Computed values

SevenNet-l3i5+D3(BJ) (machine-learned potential) run on ScCdInO4 (R3m) finished: lowest optical phonon at the zone centre (negative if imaginary) = 56.24 cm⁻¹
Stillinger-Weber (force field) run on ordered Mo0.5W0.5Te2, 2D sheet finished: lowest optical phonon at the zone centre (negative if imaginary) = 87.83 cm⁻¹
GGA-PBE run on ordered In0.5Ga0.5Se0.25Te0.75 (Fmm2), (001) biaxial strain, ε_∥ = +2.4%, ε_⊥ = 0 finished: lowest optical phonon at the zone centre (negative if imaginary) = -29.57 cm⁻¹
PW91 run on NaSn2 (I4/mmm) finished: lowest optical phonon at the zone centre (negative if imaginary) = 98.69 cm⁻¹